First-principles data

[r2SCAN] Sc4AsS4 (C2/m): atomic volume = 20.4 Å^3/atom
[PET-OMAD-S (machine-learned potential)] La3Ru2Ge3 (C2/m), +2% biaxial strain in the (010) plane: strain energy E_s = 7.112 meV per atom, half-trace of the in-plane stress tensor (compression negative) = 2.428 GPa
[PBEsol+DMFT] hexagonal Mn5Ge3 (P63/mcm), -2.4% biaxial strain in the (0001) plane: largest screened d-shell local moment in the paramagnetic phase = 2.582 Bohr magnetons, largest instantaneous d-electron local moment = 3.013 Bohr magnetons
[HSE06] CuAlS2 (R-3m): formation energy = -0.86 eV/atom
[PET-MAD-S 1.6 (machine-learned potential)] Sn4InNi2Au (P-3m1), +1% biaxial strain in the (11-20) plane, other dimensions held: strain energy E_s = 2.385 meV per atom, half-trace of the in-plane stress tensor (compression negative) = 1.784 GPa
[PBEsol] Pt3Mo (P63/mmc): formation energy = -0.26 eV/atom
[r2SCAN] Zn2BeSSe2 (Imm2): formation energy = -0.90 eV/atom
[PBEsol] La5AgS8 (I-4), -0.8% biaxial strain in the (100) plane: atomic volume = 22.4 Å^3/atom
[PBEsol] FeTi2S4 (Fd-3m) (remark: not the ground state): theoretical density = 3.855 g cm⁻³, unit-cell edge length a = 9.879 angstrom, mean distance between the titanium site and the 6 closest atoms = 2.438 angstrom; vs measured: FeTi2S4 (heideite, C2/m): density = 3.95 g/cm³
[r2SCAN] KSmS2 (R-3m): calculated electronic band gap = 0.00 eV
[WC] Al5TaTi4 (P4/mmm), +1.6% biaxial strain in the (001) plane: mean density of states in a window of roughly ±0.2 eV centred on E_F = 0.842 states/eV per atom
[r²SCAN+rVV10] AuNi7Ag2Ca2 (Pm): mean density of states in a window of roughly ±0.4 eV centred on E_F = 0.960 states/eV per atom